{"compound": "AlN", "system": "germanium on the aluminum site, net spin 0 μB at charge +1 and 1 μB at charge 0", "method": "HSE", "remark": "one charge is never the lowest (negative U)", "offset ΔQ of the potential energy curve minima for charge states +1 and 0 [amu^½ Å]": 2.31, "peak atomic displacement for the +1/0 charge-state pair [Å]": 0.19}
{"compound": "Si", "system": "divacancy, net spin 0 μB at charge 0 and 1 μB at charge -1", "method": "HSE", "remark": "may be a broken-symmetry spin state; the spin is unsure", "offset ΔQ of the potential energy curve minima for charge states 0 and -1 [amu^½ Å]": 3.46, "peak atomic displacement for the 0/-1 charge-state pair [Å]": 0.26}
{"compound": "GaN", "system": "germanium on the nitrogen site, net spin 0 μB at charge +5 and 1 μB at charge +4, in a metastable form at charge +4", "method": "DD-r²SCAN", "remark": "it has rearranged away from the named sites; the same atoms are lower as another defect; one charge is never the lowest (negative U); an unsure charge correction", "offset ΔQ of the potential energy curve minima for charge states +5 and +4 [amu^½ Å]": 5.17, "peak atomic displacement for the +5/+4 charge-state pair [Å]": 0.41}
{"compound": "4H-SiC", "system": "silver interstitial, net spin 0 μB at charge +1 and 1 μB at charge 0", "method": "DD-r²SCAN", "remark": "one charge is never the lowest (negative U)", "offset ΔQ of the potential energy curve minima for charge states +1 and 0 [amu^½ Å]": 8.41, "peak atomic displacement for the +1/0 charge-state pair [Å]": 0.77}
{"compound": "alpha-quartz SiO2", "space_group": "P3221", "system": "P on Si's site, net spin 1 μB at charge 0 and 0 μB at charge -1, in a metastable form at charge 0", "method": "r²SCAN", "remark": "one charge is never the lowest (negative U)", "offset ΔQ of the potential energy curve minima for charge states 0 and -1 [amu^½ Å]": 7.94, "peak atomic displacement for the 0/-1 charge-state pair [Å]": 1.24}
{"compound": "gallium substituting for hafnium near the interface of amorphous HfO2 on amorphous InGaZn4O7", "system": "3.8 Å into the amorphous HfO2 from interface 1, at a site bonded to 7 O", "method": "HSE", "remark": "one site in one model; includes a wider rearrangement of the stack; its depth differs with its charge; this method missed its lab check; includes rebonding", "total mass-weighted displacement, +1/-1 [amu^½ Å]": 11.4}
{"compound": "monoclinic HfO2", "system": "oxygen self-interstitial, net spin 0 μB at charge 0 and 1 μB at charge -1", "method": "r²SCAN", "remark": "one charge is never the lowest (negative U)", "offset ΔQ of the potential energy curve minima for charge states 0 and -1 [amu^½ Å]": 6.80, "peak atomic displacement for the 0/-1 charge-state pair [Å]": 1.00}
{"compound": "beta-Si3N4", "system": "carbon interstitial, net spin 1 μB at charge -1 and 0 μB at charge -2, in a metastable form at charge -2", "method": "HSE", "offset ΔQ of the potential energy curve minima for charge states -1 and -2 [amu^½ Å]": 4.33, "peak atomic displacement for the -1/-2 charge-state pair [Å]": 0.65}
{"compound": "bixbyite In2O3", "space_group": "#206", "system": "indium vacancy defect, on the In site with 6 O neighbours at a mean 2.18 Å, net spin 1 μB at charge -2 and 0 μB at charge -3, in a metastable form at charge -2", "method": "HISS", "remark": "one charge is never the lowest (negative U)", "offset ΔQ of the potential energy curve minima for charge states -2 and -3 [amu^½ Å]": 3.10, "peak atomic displacement for the -2/-3 charge-state pair [Å]": 0.18}
{"compound": "alpha-Al2O3", "space_group": "#167", "system": "iron on the aluminum site, net spin 4 μB at charge -1 and 3 μB at charge -2", "method": "HISS", "offset ΔQ of the potential energy curve minima for charge states -1 and -2 [amu^½ Å]": 1.51, "peak atomic displacement for the -1/-2 charge-state pair [Å]": 0.13}
{"compound": "interstitial H near the Si3N4/Si(001) interface", "system": "4.3 Å into the amorphous Si3N4 from interface 2, bonded to 1 N at charge +1, bonded to 1 Si at charge -1", "method": "HSE", "remark": "one site in one model; one charge is only metastable; this method missed its lab check; includes rebonding", "total mass-weighted displacement, +1/0 [amu^½ Å]": 5.9}
{"compound": "m-ZrO2", "system": "oxygen vacancy defect, on the O site with 3 Zr neighbours at a mean 2.09 Å, net spin 1 μB at charge +1 and 0 μB at charge 0, in a metastable form at charge 0", "method": "r²SCAN", "offset ΔQ of the potential energy curve minima for charge states +1 and 0 [amu^½ Å]": 2.19, "peak atomic displacement for the +1/0 charge-state pair [Å]": 0.15}
{"compound": "interstitial H near the interface of amorphous HfO2 on amorphous In3GaZn2O8", "system": "6.2 Å into the amorphous HfO2 from interface 2, bonded to 1 O at charge +1, bonded to 3 Hf at charge -1", "method": "HSE", "remark": "one site in one model; one charge is only metastable; this method missed its lab check; includes rebonding", "total mass-weighted displacement, +1/-1 [amu^½ Å]": 15.6}
{"compound": "monoclinic Ga2O3", "system": "chromium on the gallium site, on the Ga site with 4 O neighbours at a mean 1.84 Å, net spin 1 μB at charge +2 and 2 μB at charge +1, in a metastable form at charge +1", "method": "HSE", "offset ΔQ of the potential energy curve minima for charge states +2 and +1 [amu^½ Å]": 1.87, "peak atomic displacement for the +2/+1 charge-state pair [Å]": 0.11}
{"compound": "rutile SnO2", "system": "tungsten on the tin site, net spin 0 μB at charge +2 and 1 μB at charge +1", "method": "HISS", "offset ΔQ of the potential energy curve minima for charge states +2 and +1 [amu^½ Å]": 1.95, "peak atomic displacement for the +2/+1 charge-state pair [Å]": 0.10}
{"compound": "InGaZnO4", "space_group": "P2/m", "system": "Re on Ga's site, with its cations ordered, net spin 2 μB at charge +2 and 3 μB at charge +1", "method": "HISS", "offset ΔQ of the potential energy curve minima for charge states +2 and +1 [amu^½ Å]": 3.62, "peak atomic displacement for the +2/+1 charge-state pair [Å]": 0.21}
{"compound": "dangling bond of O3≡Si• type near the Si(001)/SiO2 interface", "system": "3.1 Å into the amorphous SiO2 from interface 1", "method": "HSE", "remark": "one site in one model; this method missed its lab check; includes rebonding", "total mass-weighted displacement, +1/0 [amu^½ Å]": 7.8}
{"compound": "H atom in an interstitial position near the boundary between monoclinic HfO2(001) and amorphous SiO2", "system": "5.6 Å into the monoclinic HfO2 from interface 2, bonded to 1 O at charge +1, bonded to 3 Hf at charge -1", "method": "HSE", "remark": "one site in one model; its depth differs with its charge; this method missed its lab check; includes rebonding", "total mass-weighted displacement, +1/-1 [amu^½ Å]": 6.6}
{"compound": "diamond-cubic Ge", "space_group": "Fd-3m", "system": "S on Ge's site, net spin 0 μB at charge +2 and 1 μB at charge +1", "method": "HSE", "offset ΔQ of the potential energy curve minima for charge states +2 and +1 [amu^½ Å]": 0.72, "peak atomic displacement for the +2/+1 charge-state pair [Å]": 0.02}